r2SCAN meta-GGA run on ZrNiCu2 (Pnma, No. 62) finished: atomic volume = 13.9 Å³ per atom